First-principles data

the reaction H2* + Cl* → HCl* + H* on Al/Ru-terminated RuAl(110) was studied in RPBE//rev-vdW-DF2 (remark: not checked against measurements), where its reaction energy with each species adsorbed separately equals 0.97 eV. Within r2SCAN+rVV10//rev-vdW-DF2, the reaction CH3* → CH2* + H* on Co/Si-terminated CoSi2(110) (remark: not checked against measurements) is found to have a reaction energy with each species adsorbed separately of -0.19 eV. the reaction SiN(CH3)2* + H* → HN(CH3)2* + Si* on Si-terminated ZrSi2(021) (axes c < a < b) was studied in rev-vdW-DF2 (remark: not checked against measurements), where its reaction energy with each species adsorbed separately equals 0.54 eV. Within optB88-vdW//rev-vdW-DF2, the reaction Ru(dmpd)2* → Ru(dmpd)* + dmpd* on Ru(10-11) (dmpd: 2,4-dimethylpentadienyl) (remark: this method puts whole depositions too far uphill) is found to have a reaction energy with each species adsorbed separately of -3.63 eV. Within RPBE//rev-vdW-DF2, the reaction Ti(CH3)2* + H* → Ti(CH3)* + CH4* on the Si/Ti-terminated Ti5Si3(0001) surface (remark: this method puts whole depositions too far uphill; the program warned about an electronic state) is found to have a reaction energy with each species adsorbed separately of 1.00 eV. CH2OH* → CH2* + OH* on Al-terminated Ni2Al3(10-11) was studied in rev-vdW-DF2 (remark: not checked against measurements), where its reaction energy with each species adsorbed separately equals -1.77 eV. Within optB88-vdW//rev-vdW-DF2, loss of SiH3 from adsorbed SiH3CH3, giving CH3* and SiH3*, on Si-terminated Mo3Si(110) already carrying 3.7 N(CH3)2 per nm² (lateral cell area: 1.35 nm²) (remark: not checked against measurements; the layer rearranges into a higher form than its reference, and a lower one may exist; the search may have missed a lower arrangement of the layer) is found to have a reaction energy with each species adsorbed separately of 0.79 eV. Within r2SCAN+rVV10//rev-vdW-DF2, Al–Cl bond cleavage in surface-bound Al(CH3CH(CH2)CH3)2Cl, giving adsorbed Al(CH3CH(CH2)CH3)2 and adsorbed Cl, on Al-terminated D023 ZrAl3(110) (remark: this method puts whole depositions too far uphill) is found to have a reaction energy with each species adsorbed separately of -0.09 eV.